{"formula": "HfO2", "sg": "Pca21", "case": "Sc on Hf's site next to Si on Hf's site, charge -2, spin 1/2, about C1 symmetry, nucleus: Si with 3 O at 1.68 to 1.70 Å, part of the defect and with the most spin", "xc": "HSE06", "remark": "the electron may be partly the host's own", "atomic spin population (Voronoi partitioning) [electrons]": 0.604, "s-projected spin magnetization within the atom's PAW sphere [electrons]": 0.180, "atomic p spin population ρp (PAW sphere) [electrons]": 0.171, "atomic d spin population ρd (PAW sphere) [electrons]": 0.008}
{"formula": "wurtzite GaN", "sg": "P63mc", "case": "Al on Ga's site next to Be on Ga's site, charge 0, spin 1/2, about Cs symmetry, nucleus: N with 1 Al at 1.90 Å and 3 Ga at 1.96 Å, 2.91 Å from the atom with the most spin", "xc": "r2SCAN on HSE06 geometries", "¹⁴N nuclear quadrupole coupling constant [MHz]": -0.75, "atomic spin population (Voronoi partitioning) [electrons]": 0.046}
{"formula": "Hf-site In near the a-HfO2/a-InGaZn4O7 interface", "case": "d = 1.1 Å from interface 2 (a-HfO2 side), 6-coordinated by O, EF = EV of a-InGaZn4O7, reservoirs tetragonal In and hcp Hf", "xc": "r2SCAN", "remark": "one site in one model; not checked against measurements", "formation energy for a defect charge of +1 [eV]": 6.83, "formation energy for a defect charge of 0 [eV]": 7.38}
{"formula": "Cu(110) with one Cu atom 1.2 Å below the surface replaced by H", "case": "H relaxed to one side of the vacancy, including the energy of vacancy formation", "xc": "rev-vdW-DF2", "remark": "this method missed its lab check on pure metals; metastable, as a structure with a displaced host atom lies lower", "E_subst(H_Cu) relative to ½ H2(g) and Cu(s) [eV]": 0.84, "E_seg (vs. equivalent site 3.7 Å deep, negative when this site is preferred) [eV]": -0.48}
{"formula": "non-crystalline In–Ga–Zn oxide with [In]:[Ga]:[Zn] = 1:3:6", "case": "Zn atom (bonded to 4 O; to 5 O without the defect; 3.15 Å from the defect) at an O vacancy (charge +2; the missing O was bonded to 2 Ga and 1 Zn; nearest metals Ga at 1.8 Å, Zn at 1.9 Å, Ga at 2.7 Å, In at 3.1 Å and Zn at 3.1 Å)", "xc": "LAK on r2SCAN geometries", "remark": "such values missed their lab check; a learned potential made the glass", "C_Q (e²qQ/h) of ⁶⁷Zn [MHz]": -15.4}
{"formula": "defective monolayer MoS2 (one top-layer V_S per 16 top S sites)", "case": "etch step O2(g) → O (on 1 Mo and 1 S) + O (on 3 Mo) (O2 breaking its O-O bond), 1.40 nm² surface cell", "xc": "r2SCAN+rVV10", "ZPE correction to the activation energy from the adsorbed state [eV]": -0.06, "vibrational zero-point correction to the saddle-point energy relative to the infinitely separated reactants [eV]": 0.03, "zero-point vibrational energy (ZPVE) correction to the pre-reaction adsorption energy [eV]": 0.09, "zero-point energy difference, product minus isolated reactants [eV]": 0.09}
{"formula": "pristine W(110)", "case": "O atom (bonded to C and Al, and to W of the surface) of intact adsorbed AlMe2(OiPr), adsorbed at a surface density of 0.88 × 10¹⁴ per cm²", "xc": "r2SCAN on r2SCAN+rVV10 geometries", "remark": "at best metastable, as a reacted form is lower", "Q_Bader of O (ground state) [e]": -1.34, "final-state Bader charge of O, including the core-hole charge [e]": -0.83, "Bader electrons gained by the adsorbate upon core-hole creation (overestimates the charge transfer)": 0.66}
{"formula": "am-In2O3", "case": "O atom (neighbours In at 2.11 Å (which has 6 O), In at 2.21 Å (5 O), In at 2.29 Å (5 O), In at 2.38 Å (4 O); 2.97 Å from the defect) at an O vacancy holding one H (charge -1; as H on metal; the missing O was bonded to 4 In; nearest metals In at 1.9 Å, In at 2.2 Å, In at 2.4 Å, In at 2.4 Å and In at 3.4 Å)", "xc": "HSE06 ΔSCF on r2SCAN geometries", "remark": "not checked against measurements; a learned potential made the glass; it may ionize in a larger cell; metals trap two of the electrons, and in HSE06 such forms are almost never as stable as charge +1; includes a lasting rearrangement of the glass; without the cell's charged background, about 0.2 eV higher per unit of positive charge", "XPS chemical shift ΔEb of the O 1s level relative to its mean in the defect-free film [eV]": -0.28}
{"formula": "atomic H adsorbed on Al-terminated θ-CuAl2(001) precovered with 16.4 H per nm²", "case": "surface cell area 1.46 nm²", "xc": "optB88-vdW//rev-vdW-DF2", "remark": "the same calculation in rev-vdW-DF2 missed its lab check on clean surfaces; the surface itself rearranges; the search may have missed a lower arrangement of the layer; may include a further rebuilding of the surface", "E_f [reference species: H2(g)] [eV]": -0.02, "change in adsorbate binding energy from the clean surface (positive = weakened, negative = strengthened) [eV]": 0.12}
{"formula": "MgO", "sg": "Fm-3m", "case": "Ti on Mg's site next to a vacancy of Mg, charge 0", "xc": "r2SCAN", "net atomic charge from Bader analysis for one Mg atom 4.3 Å from the center of the defect [e]": 1.67}
{"formula": "(CH3)3CNH2 on Cl/Rh(111) at an Cl precoverage of 6.0 atoms/nm²", "case": "surface cell area 1.01 nm²", "xc": "rev-vdW-DF2", "closest N(ads)–Rh(surf) contact [Å]": 2.21, "maximum C-C bond length within the adsorbate [Å]": 1.54, "C–N bond length in the adsorbate [Å]": 1.52}
{"formula": "clean Si(001)-2×1", "case": "reaction B(CH3)3(g) → B(CH3)2* + CH3* (dissociative adsorption; the two halves go to the two atoms of one dimer) at whichever two nearby dimer atoms give the lowest path (bare Si and bare Si), 2.36 nm² cell", "xc": "transition-state theory on r2SCAN+rVV10", "remark": "this method missed its lab check on barriers", "log10 of the barrier-crossing rate in s⁻¹ per vacant site from the gas phase at 400 °C and 1 Torr": 2.7, "log10 of the barrier-crossing rate in s⁻¹ per vacant site from the gas phase at 600 °C and 1 Torr": 2.1, "log10 of the barrier-crossing rate in s⁻¹ per vacant site from the gas phase at 800 °C and 1 Torr": 1.8, "log10 of the barrier-crossing rate in s⁻¹ per vacant site from the gas phase at 1000 °C and 1 Torr": 1.6, "log10 of the first-order rate constant in s⁻¹ for barrier crossing from the adsorbed state at 400 °C": 10.7, "log10 of the first-order rate constant in s⁻¹ for barrier crossing from the adsorbed state at 600 °C": 11.0}
{"formula": "second transition state in the aqueous oxidation of the Si-As bond of SiH2(OH)-AsH2 (a cluster model of arsenic-doped silicon) by H2SO5", "case": "3 further explicit waters, etchant at 1 mol/L, its parts already together, multistep oxidation; at this point: Si-O forms and Si-As breaks", "xc": "ωB97M-V/SMD//B3LYP-D4", "Wiberg bond index (WBI) for the Si-As bond to the departing group": 0.71, "intrinsic atomic orbital partial charge on the central silicon atom [e]": 1.08, "q_IAO(leaving As) [e]": 0.88, "Wiberg bond index (WBI) for the incipient Si–O bond": 0.26}
{"formula": "AlN(10-10) with OH and H coadsorbed one per site on all first-layer Al and N atoms respectively", "case": "band of the symmetric Hf-N stretch of N bonded to two C and Hf (mixed with the rock of CH3 bonded to N; symmetric N-C stretch of CH3 bonded to N; one mode per cell) at the reacting site after the step O-H* + Hf(NMe2)4 → O-Hf(NMe2)3* + HNMe2, cell area 0.9 nm²", "xc": "rev-vdW-DF2", "remark": "the product may have lower forms", "mean bond length ⟨r⟩ of the stretching bonds [Å]": 2.064}
{"formula": "amorphous In-Ga-Zn oxide (In:Ga:Zn = 1:1:4)", "case": "O atom (neighbours Zn at 1.95 Å (which has 4 O), Zn at 1.98 Å (4 O), Zn at 1.98 Å (4 O), Zn at 1.99 Å (4 O)), defect-free, quenched sample 2, rearranged to a lower form, 1 eV broadening, energy scale calibrated to ZnO's measured peak", "xc": "r2SCAN with a full core hole", "remark": "not checked against measurements; a learned potential made the glass", "maximum cross-section σ_max of the 1st of 4 O K-edge absorption peaks [Mb]": 1.15, "O K-edge XANES peak height (absolute cross section, 2nd of 4 peaks) [Mb]": 0.93, "O K-edge absorption cross section at the 3rd of 4 peaks [Mb]": 0.41, "peak absorption cross section σ_peak at the oxygen K edge (4th peak out of 4) [Mb]": 0.48}
{"formula": "regular near-interface Ge-Ge bond in a nitrided-GeO2/Ge(001) stack", "case": "1.1 Å into the Ge from interface 2, at a site bonded to 3 Ge + 1 N", "xc": "HSE06", "remark": "one site in one model", "total spin magnetic moment (q = 0) [μB]": 0.00, "shortest distance across the site, Ge-Ge (charge state 0) [Å]": 2.48}